Simulation summary

| Crystal | Symmetry | Method | Result |
|---|---|---|---|
| V5Cr4Mn | P4/mmm | r²SCAN | shear elastic modulus 65.1 GPa; Young's modulus 166 GPa; Poisson's ratio ν 0.28; density ρ 6.75 g/cm³; bulk modulus (K) 125 GPa; universal anisotropy index A^U 0.82 |
| Ca<sub>2</sub>LaUO<sub>6</sub> | Pc | r²SCAN+U | computed bandgap 2.72 eV |
| Sc4Zn2GaAl | R-3m | r²SCAN | bulk modulus B 84 GPa |
| Mg<sub>2</sub>Rh<sub>3</sub>Bi | P-3m1 | r²SCAN | Bader volume averaged over Mg sites 5.3 Å^3; Bader volume averaged over Rh sites 22.0 Å^3; Bader volume averaged over Bi sites 19.4 Å^3 |
| Bi2Te2S | P21/m | r²SCAN+rVV10 | average Bi Bader charge 0.98 e; average Te Bader charge -0.57 e; average S Bader charge -0.82 e |
| Y<sub>2</sub>ScHfN<sub>4</sub> | P2/m | r²SCAN | L* 35; a* -5; b* (CIELAB color) -29; CIELAB chroma C* 29 |
| Cr<sub>2</sub>O<sub>2</sub>BrF | Pmm2 | r²SCAN+U+rVV10 | electron band mass 2.10 m0 |
| PtOF<sub>2</sub> | Pca2<sub>1</sub> | r²SCAN+rVV10 | a-axis electron effective mass 1.6 m0; c-axis electron effective mass 2.0 m0; m<sub>e</sub>* along b 3.8 m0 |
| C<sub>15</sub>H<sub>9</sub>NO<sub>6</sub> | P-1 | r²SCAN+rVV10 | Bader volume averaged over C sites 9.5 Å^3; Bader volume averaged over H sites 5.0 Å^3; Bader volume averaged over O sites 15.7 Å^3; Bader volume averaged over N sites 6.8 Å^3 |
| C20H22N4O6S2 | P-1 | HSE | computed smallest direct gap 3.13 eV; computed E<sub>g</sub>^SOC 3.12 eV |
| La<sub>2</sub>ScNi<sub>3</sub>Ge<sub>4</sub> | P-4m2 | r²SCAN | ε″ (interband, 3 eV) 12; ε″ (interband, 5 eV) 9.6 |
| (NH<sub>4</sub>)<sub>2</sub>SnP<sub>4</sub>O<sub>13</sub> | P-1 | r²SCAN+rVV10 | conduction-band effective mass at 15° from the a axis 0.63 m0; effective mass of electrons at an angle of 15° to [1−10] 0.81 m0; electron effective mass at 12° from the normal to the ab plane 1.2 m0 |